Simulation summary

We ran optB88-vdW on Au2AgSn4 in R-3m and found that its D(E) averaged from about 0.2 eV below to about 0.2 eV above E_F is 0.417 states/eV per atom.

When Hf2Ti2IrCu in P4/mmm is calculated with TM, the D(E) averaged from about 0.2 eV below to about 0.2 eV above E_F is 0.467 states/eV per atom.

When YScGe in I4/mmm is calculated with r²SCAN, the D(E) averaged from about 0.2 eV below to about 0.2 eV above E_F is 1.091 states/eV per atom.

When MoAl5 in R32 is calculated with rev-vdW-DF2, the D(E) averaged from about 0.2 eV below to about 0.2 eV above E_F is 0.263 states/eV per atom.

When Mn2AuSnS4 in I-42m is calculated with GGA-PBEsol, the D(E) averaged from about 0.2 eV below to about 0.2 eV above E_F is 0.564 states/eV per atom and the highest spin magnetic moment among all atomic sites is 3.598 μ_B.

We ran optB86b-vdW on yttrium monoselenide (YSe) in Pm-3m and found that its D(E) averaged from about 0.2 eV below to about 0.2 eV above E_F is 0.944 states/eV per atom and its mean magnitude of the group velocity on the Fermi surface is 3.867 10⁵ m/s.

We ran r²SCAN on UReB3 in P63/mmc and found that its D(E) averaged from about 0.2 eV below to about 0.2 eV above E_F is 0.659 states/eV per atom.

We ran rSCAN on Mg2HfBiO6 in R3 (+2.4% isotropic strain within the (0001) plane) and found that its D(E) averaged from about 0.2 eV below to about 0.2 eV above E_F is 0.487 states/eV per atom.